compound	symmetry	case	functional	remark	result
loss of the cyclo-CCHCHCHCH ligand from Ru(cyclo-CCHCHCHCH)(C2H5)(CO)2* to the Ru(10-15) surface, leaving Ru(C2H5)(CO)2*	-	-	harmonic transition-state theory on optB88-vdW//rev-vdW-DF2	the same calculation in rev-vdW-DF2 missed its lab check on barriers; an adsorbate's ring lies on the surface, and has nearly left its metal	200 °C forward rate constant, log10(k/s⁻¹) 7.0; 300 °C forward rate constant, log10(k/s⁻¹) 8.2; 400 °C forward rate constant, log10(k/s⁻¹) 9.0
clean Pt(111) surface	-	one impact of a neutral 4 eV Xe atom, incident at 45° from the normal, on a line that passes 0.89 Å from Pt at the top and 1.11 Å from Pt at the top, slab at 0 K, at the moment of the greatest force on the projectile	r2SCAN+rVV10 on r2SCAN geometries	not checked against measurements; one trajectory, not a mean	potential energy referenced to the undisturbed surface and a distant projectile 1.62 eV
SiC	P63mc	interstitial C at the Si core of the basal 90° Shockley partial, 4H polytype, Burgers vector 1/3⟨1-100⟩, line along ⟨11-20⟩, glide plane (0001), core structure: glide set, with the single-period reconstruction, one defect per 12.3 Å of line	dielectric-dependent r2SCAN hybrid on r2SCAN geometries	the same calculation in r2SCAN missed its lab check in Si; may include the metastable core's own relaxation	dislocation binding energy of the defect with charge 0, positive if attractive 3.88 eV
hexagonal BN	-	complex of a N-on-B antisite defect and Mg at the B position, at the measured lattice, charge +2, spin 1/2, about C1 symmetry, nucleus: B with 3 N at 1.43 to 1.44 Å, 1.43 Å from the atom with the most spin	HSE06	in a test radical the isotropic part was over 25% off the all-electron value	isotropic ¹¹B hyperfine coupling constant -19.5 MHz; dipolar hyperfine coupling T of ¹¹B (A∥ = a_iso + 2T) 3.99 MHz
hydroxylated bixbyite In2O3(111), with 3.4 bridging OH per nm²	-	surface In atom (bonded to 5 O; 1.4 Å below the adsorbate-free surface's top heavy atom) beside the adsorbed product of the step O-InMe2* + O3 → O-InMe(CH2-OOOH)* (earlier: InMe3 binds at O-H and loses Me as CH4), coverage 0.56 per nm²	HSE06 ΔSCF on r2SCAN+rVV10 geometries	its lab check passed, but had no case like this; its calibration, in a metal, may not carry over; the product may have lower forms	In 3d5/2 BE (vs. E_vac of the adsorbate-free surface, one-point calibration to experiment) 448.70 eV
N2H4* → NH2NH* + H* on Rh(111) with 1.3 hfac ligands per nm² preadsorbed	-	1.57 nm² cell, hfac: hexafluoroacetylacetonate	harmonic transition-state theory on rev-vdW-DF2	this method missed its lab check on clean surfaces' barriers; any barrier to entering the layer is left out	log₁₀ of the reaction probability per gas-surface collision at 300 °C, without blocking by the layer 0.0
the reaction Al(N(CH3)2)2(EtCp)* → Al(N(CH3)2)2* + (EtCp)* on Al-terminated Ni2Al3(10-11)	-	-	harmonic transition-state theory on rev-vdW-DF2	this method missed its lab check on barriers	log10 of the reverse rate constant in s⁻¹ at 300 °C, per site at unit coverages 4.6; base-10 logarithm of the reactive sticking coefficient at 300 °C 0.0
(2×1)-reconstructed Ge(100) surface with each dimer atom capped by one H	-	O atom (in Cl2MoO2; bonded to Mo, and to Ge of the surface) of reacted MoO2Cl2 (inserted into a surface Ge-Ge bond), coverage 0.78 per nm²	r2SCAN on r2SCAN+rVV10 geometries	other products may be lower; less sure, as electrons probably drifted into a level that the hole pulls down	final-state Bader charge of O, including the core-hole charge -0.72 e; adsorbate's uptake of Bader electrons in response to core ionisation (overstates the charge transfer) 0.42
amorphous InGaZnO4 (cooled at 3 K/ps)	-	O atom (bonded to 2 Ga and 1 Zn; 3.07 Å from the defect) at an O vacancy (charge 0; the missing O was bonded to 1 In, 1 Ga and 1 Zn; nearest metals Zn at 1.5 Å, In at 1.6 Å, Ga at 2.6 Å, Ga at 3.3 Å and In at 3.7 Å)	HSE06 on r2SCAN geometries	such values missed their lab check; a learned potential made the glass	oxygen-17 quadrupolar coupling C_Q -5.19 MHz
MgO	-	complex of Ti at the Mg position and B at the Mg position, charge +1, spin 1, about C1 symmetry, nucleus: O with 1 B at 1.39 Å, 3 Mg at 2.11 to 2.26 Å and 1 Ti at 2.25 Å, 2.25 Å from the atom with the most spin	DD-PBE0 on HSE06 geometries	-	isotropic hyperfine interaction with the oxygen-17 nucleus -2.04 MHz; anisotropic ¹⁷O hyperfine coupling constant b (A∥ = a + 2b) 0.71 MHz; CQ(¹⁷O) -3.86 MHz; net unpaired spin inside the atomic Voronoi polyhedron 0.050 electrons
the reaction Cu(Cp)* → Cu* + (Cp)* on Cu(111)	-	-	rev-vdW-DF2	this method missed its lab check	Ea from the adsorbed reactant 0.52 eV
the reaction AlH(CH3)2* → AlH(CH3)* + CH3* on Al-terminated RuAl(100) precovered with 1.9 dmbd per nm²	-	1.61 nm² cell, dmbd: 2,3-dimethylbutadiene	RPBE//rev-vdW-DF2	the clean surface's cell may differ in width	TS energy shift, covered minus clean surface, gas-referenced 0.78 eV
structurally rearranged model of a-Si3N4 with F and NH species	-	one impact of a neutral 35 eV Ar atom, incident along the normal, aimed at a point 0.1 Å from the highest Si atom, on a line that passes 0.69 Å from F 0.6 Å above the top and 0.10 Å from Si 0.8 Å below the top, slab at 0 K	r2SCAN molecular dynamics	not checked against measurements; one trajectory, not a mean; a learned potential made the glass	θ_out of reflected Ar w.r.t. the surface normal 54 deg; Ar scattering angle on reflection (0 = undeflected) 126 deg
GaSb	-	Na at the Ga position, charge -2, Na relaxed off the site, like an interstitial beside a vacancy, no free-carrier scattering	PBEsol (partly with r2SCAN force constants) + T-matrix and Boltzmann transport	the same calculation in r2SCAN missed its lab check on dopants that give free carriers; the defect's scattering is probably a little low; from a small supercell, whose images affect the defect strongly; the host's gap nearly or wholly closes in this functional	lattice thermal conductivity at room temperature for a defect concentration of 1 × 10¹⁷ cm⁻³ 29.7 W/(m K); lattice thermal conductivity at room temperature for a defect concentration of 1 × 10¹⁸ cm⁻³ 27.8 W/(m K); phononic thermal conductivity at room temperature with 1 × 10¹⁹ defects per cubic centimetre 20.0 W/(m K); κL at room temperature with 1 × 10²⁰ defects/cm³ 9.61 W/(m K); lattice thermal conductivity (LTC) with 1 × 10^21 defects/cm^3 at room temperature 3.52 W/(m K)
Ca and Ti co-doped wurtzite AlN (16.7% and 16.7% of cation sites, respectively)	-	(0001) film at +1% biaxial strain, one quasi-random Al32Ca8Ti8N48 cell, uniform polarization reversal through the layered hexagonal structure	PBEsol	the same calculation in r2SCAN+rVV10 missed its lab check; real films switch at far lower fields	intrinsic coercive field from max. dE/dP along the path, forward switching 23.2 MV/cm; intrinsic coercive field from max. dE/dP along the path, backward switching 21.7 MV/cm
Si diffusion along the Σ3 (110) twist grain boundary in bcc Mo	-	-	RPBE	the same calculation in r2SCAN missed its lab check	Em of the Si–vacancy complex on Mo sites, ∥ [1-12] 1.26 eV; Em of the Si–vacancy complex on Mo sites, ∥ [1-1-1] 1.26 eV; energy barrier for Si interstitial or interstitialcy migration along [1-12] 1.25 eV; energy barrier for Si interstitial or interstitialcy migration along [1-1-1] 1.63 eV
S at the coincidence interface of Ru(0001) with O-terminated α-quartz SiO2(0001)	-	one solute atom per 0.82 nm², matched at 13:4 surface cells, rotated by 13.9°, SiO2 strained by -0.9% and -0.9%	r²SCAN	not checked against measurements; an idealized interface, with no sites tried inside the SiO2; the fracture surfaces are metastable; the bare oxygen-rich face may have a lower form	free-surface segregation energy of a solute from a substitutional site in bulk Ru to the Ru fracture surface (negative if bound) -4.79 eV
amorphous In-Ga oxide (In:Ga = 3:1)	-	O atom (bonded to 2 In and 1 Ga at 1.86 to 2.12 Å), defect-free, quenched sample 7	r2SCAN with semicore states	such values missed their lab check; a learned potential made the glass	oxygen-17 quadrupolar coupling C_Q 6.44 MHz
non-crystalline Al2O3 layer over a non-crystalline SiO2 underlayer	-	O atom (bonded to 2 Al at 1.71 to 1.76 Å with an angle of 128°; 3.6 Å from the defect's centre; 3.6 Å into the amorphous Al2O3 from the other interface) at an O vacancy (charge -2; 4.4 Å into the amorphous Al2O3 from the interface) in a stack	PBEsol ΔSCF on HSE06 geometries	atoms' shifts narrowly missed their lab check; one small model of the interface; includes a wider rearrangement of the stack	O 1s core-level shift relative to the same atom in the defect-free structure -2.35 eV; initial-state contribution to the O 1s core-level shift relative to the same atom without the defect -2.25 eV; final-state term of ΔEB(O 1s) relative to the same atom in the defect-free model -0.10 eV
bare θ-TaN(0001), ending in Ta	-	surface Ta atom (bonded to 3 N, and to 2 O of the adsorbate; level with the adsorbate-free surface's top heavy atom) beside reacted hexafluoroacetylacetone (enol) (split into C5HF6O2 (on Ta) and H (on Ta)), coverage 1.12 per nm²	r2SCAN ΔSCF on r2SCAN+rVV10 geometries	its lab check passed, but had no case like this; the surface is metastable, as it has a lower form; other products may be lower	EB(Ta 4f7/2) − EB(substrate Ta 4f7/2) -0.19 eV; ΔBE_initial(Ta 4f7/2) vs. substrate peak 0.17 eV; ΔBE_final(Ta 4f7/2) vs. substrate peak -0.36 eV
gaseous GaCl2(iPr-amd)⁻	-	doublet, anion of: dichloro(N,N'-diisopropylacetamidinato)gallium	ωB97X-D3(BJ)	-	largest chlorine–gallium–nitrogen bond angle 157 deg; N–Ga–N angle 60 deg
baddeleyite-type HfO2	-	complex of Si at the Hf position and C at the O position, on the O site with 4 Hf neighbours at a mean 2.20 Å, net spin 0 μB at charge +2 and 1 μB at charge +1, in a metastable form at charge +2	HSE06 + one-dimensional multiphonon theory	it has rearranged away from the named sites; one charge is never the lowest (negative U); the host also self-traps holes; such values missed their lab check badly, and real capture can be far faster	direct NMP hole capture cross section, 300 K, charge state +1 4.6e-21 cm²; direct NMP hole capture cross section, 150 K, charge state +1 1.3e-22 cm²; direct NMP hole capture cross section, 450 K, charge state +1 4.4e-20 cm²; direct multiphonon rate coefficient for hole capture at room temperature into the defect with initial charge q = +1 3e-14 cm³/s; apparent activation energy Eσ for hole capture at charge +1, from the cross-section near 300 K 0.14 eV
reaction TiI4* + SiI3* → TiI3* + SiI4* on TiSi2(131) (C54) with a mixed Si/Ti termination (axis convention a < b < c)	-	-	rev-vdW-DF2	this method missed its lab check; only an estimate, as no saddle converged; a reactant or product has no intact minimum	activation energy relative to the separately adsorbed reactants 1.14 eV
protonolysis reaction WBr3Cl2(g) + HCl(g) → WBr2Cl3(g) + HBr(g)	-	-	ωB97M-V//ωB97X-D3(BJ)	this method missed its lab check on activation energies; strong spin-orbit coupling is left out	activation enthalpy at 298 K relative to the separated reactants on the doublet surface 12.1 kJ/mol
MFM capacitor at V = 0 (film: Pca21 ZrO2 (001), both electrodes: Mo (110))	-	8 cation planes thick, bcc Mo strained to fit the film, abrupt single-domain model, polarization counted from cubic fluorite, with 1/2 N added for each outermost cation at its top interface, polarized away from the top interface	RPBE on r2SCAN+rVV10 geometries	not checked against measurements; includes any change in the interface's reconstruction	uncorrected reaction energy for N uptake by the stoichiometric interface from N2 at 0 K -1.38 eV per N added
wurtzite AlN	P63mc	Ga on Al's site next to a vacancy of N, charge 0, spin 1/2, about C1 symmetry, nucleus: Al with 3 N at 1.88 to 1.91 Å, 3.09 Å from the atom with the most spin	HSE06	the isotropic part lacks core polarization	smallest-magnitude principal value of the ²⁷Al hyperfine tensor 102 MHz; aluminum-27 A-tensor principal value ranked second by magnitude 105 MHz; largest-magnitude principal value of the ²⁷Al hyperfine tensor 131 MHz
SiH3N(CH3)2* → N(CH3)2* + SiH3* on silicon-terminated tetragonal WSi2(112) with 14.5 preadsorbed F/nm²	-	1.24 nm² cell	rev-vdW-DF2	this method missed its lab check on clean surfaces' barriers; the layer has a lower arrangement that the search missed; the barrier may be too high, as the path starts above the reactants' lowest state; the surface itself rearranges; the layer rearranges into a higher form than its reference, and a lower one may exist; may include a further rebuilding of the surface	apparent activation barrier, referenced to the gas-phase reactant 1.94 eV; TS energy shift, covered minus clean surface, gas-referenced 2.65 eV
TiN(111) covered by 2/3 ML O + 1/3 ML OH, both on the N sites that continue the bulk lattice	-	C atom (in C7H18NSi, which has no bond to the surface; bonded to 3 H and Si; C-Si 1.85 Å; one of 2 alike) of reacted trimethyl(pyrrolidino)silane (turned into C7H18NSi (with H from the slab, with no bond to the surface)), coverage 1.08 per nm²	r2SCAN ΔSCF on r2SCAN+rVV10 geometries	not checked against measurements; an idealized termination; other products may be lower; the hole is probably overscreened in this small cell; a charge-transfer final state, so the main line may lie higher	core-level C 1s binding-energy shift (relative to C bonded to 3 H and Si in gaseous SiMe3(NC4H8), after adding the adsorbate-free surface's work function) -0.24 eV
β-ZrF4 (-111) surface	-	ligand transfer F* + Zn(C2H5)2 → C2H5* + ZnF(C2H5), which hands C2H5 to a top Zr atom (originally bonded to 6 F), 1.80 nm² cell	ωB97M-V//r2SCAN+rVV10	r2SCAN+rVV10 missed its lab check on barriers; a lower path may exist	barrier height measured from the adsorbed state 0.46 eV; transition-state energy vs. reactants at infinite separation -0.17 eV; barrier for the reverse step, starting from the adsorbed products 0.14 eV
Be and Ge co-doped wurtzite AlN (4.17% and 4.17% of cation sites, respectively)	-	stress-free, one quasi-random Al44Be2Ge2N48 cell, lowest unconstrained path found for polarization reversal in 48 formula units	HSE06 on r2SCAN+rVV10 geometries	not checked against measurements	transition-state energy for polarization switching, relative to the initial polar state 89.2 meV per formula unit
Ni3Si	Pm-3m, No. 221	interstitial Br atom, most stable site, Br takes a site of Si and pushes that atom out, Br next to 10 Ni, one Si atom moved from its own site to a site of Ni, host Ni displaced off the lattice sites, Br taken from Br2 gas	r2SCAN+rVV10 on rescaled r2SCAN geometries	not checked against measurements; the small cell strains the interstitial, raising its energy	E_sol (no ZPE) 7.72 eV; dissolution energy with r2SCAN zero-point correction 7.74 eV
2-atom Mg cluster on α-cristobalite SiO2(101) at 4.9 F nm⁻²	-	lowest form found, unreacted with the surface	r2SCAN+rVV10	this method missed its lab check	binding energy per atom relative to isolated adatoms (positive = bound) 0.06 eV; energy to remove one atom from the cluster as an isolated adatom 0.12 eV; formation energy per atom with respect to bulk metal 1.63 eV; average energy per atom needed to remove all atoms of the cluster from the surface to vacuum as free atoms 0.19 eV